{"formula": "Ta2Ir2AlSb", "sg": "I-42d, no. 122", "xc": "r²SCAN+D3(BJ)-ATM", "formation energy [eV/atom]": -0.70}
{"formula": "Ag4BiSb3O4S4", "sg": "I4mm, no. 107", "xc": "vdW-DF2", "remark": "doubtful: it includes the strain energy of another functional's geometry", "formation energy [eV/atom]": -0.52}